Computed values

HSE06 hybrid DFT predicts that a Si vacancy (V_Si) near the interface of a coherent Si0.75Ge0.25 film on Si(001) (Si0.75Ge0.25 side of interface 1, d = 3.4 Å) (remark: one site in one model; a metastable level; a nearby site is lower; a lower state of another sort isn't counted; this method missed its lab check) has a 0/-1 trap level above the Si0.75Ge0.25 valence band edge of 0.62 eV and a -1/-2 trap level above the Si0.75Ge0.25 valence band edge of 0.16 eV.

RPBE//rev-vdW-DF2 gives transfer of an H atom from adsorbed Mo((CH3)3CN)2(N(CH3)2)2 to the Mo(321) surface, giving Mo((CH3)3CN)2(CH3NCH2)(N(CH3)2)* + H*, with 5.4 Si atoms per nm² already adsorbed (1.67 nm² surface supercell) a saddle-point energy with respect to the gaseous reactant of 1.74 eV.

DFT (PBEsol) predicts that the band of the symmetric Ru-C stretch of CH3 bonded to three Ru (one mode per cell) at the reacting site after the step AlMe2(OiPr) → AlMe(OiPr)* + Me* on pristine Ru(0001) slab (1.0 nm² supercell) (remark: the product may have lower forms) has an average interatomic distance in the bonds that stretch of 2.238 angstrom.

rev-vdW-DF2 gives the elementary step cyclo[C(CO)CHCHCHCH]* → cyclo[CCHCHCHCH]* + CO* over Rh(100) (remark: not checked against measurements) a ΔE_rxn (species adsorbed separately) of -0.12 eV.

HSE06 hybrid DFT gives Ge on Si's site next to P on Si's site in β-Si3N4 (P63/m) (net spin 1 μB at charge 0 and 0 μB at charge -1, in a metastable form at charge 0) (remark: one charge is never the lowest (negative U); it has rearranged away from the named sites; the carrier changes its orbital on the way; one vibration describes it poorly; such barriers missed their lab check, and real ones can be far lower) a classical electron capture barrier at charge 0 from the configuration coordinate diagram of 0.02 eV, a Marcus barrier for electron capture in charge state 0 of 0.02 eV and a Marcus barrier for valence-band hole capture by the -1 charge state of 0.02 eV.

LAK on r²SCAN geometries gives a Zn atom (bonded to 4 O at 1.89 to 2.44 Å) in amorphous 1:2:1 indium-gallium-zinc oxide (defect-free, melt-quenched sample 6) (remark: such values missed their lab check; a learned potential made the glass) a ⁶⁷Zn quadrupole coupling C_Q (eQV_zz/h) of 40.9 MHz.

LAK on r²SCAN geometries gives an O atom (bonded to 1 In and 2 Ga; 3.41 Å from the defect) at an O vacancy holding one H (charge +1; as H on metal; the missing O was bonded to 1 In, 1 Ga and 1 Zn; nearest metals Zn at 1.8 Å, In at 2.0 Å, Ga at 2.5 Å, Ga at 3.3 Å and In at 3.7 Å) in a-InGaZnO4 cooled at a rate of 3 × 10¹² K/s (remark: such values missed their lab check; a learned potential made the glass) a ¹⁷O quadrupolar coupling constant C_Q of 5.26 MHz.

r²SCAN on r²SCAN+rVV10 geometries predicts that the reaction Si-O + CH3OH → Si-OCH3 + H-O of one molecule with one Si-O bond in organosilicate glass (SiCOH) with 25% of the bridging O atoms replaced by CH2 (Si32C16O48H32 supercell) (a single 1.64 Å bond, picked for its low TS energy, between the attacked Si (bound to 3 O, 1 C) and the leaving O (bound to 2 Si, bond angle 131°)) (remark: the same calculation in r2SCAN+rVV10 missed its lab check on reaction energies; the glass is a bond-switching model) has a product-state energy with the free molecule plus empty glass as the zero of energy (negative = more stable) of 0.61 eV.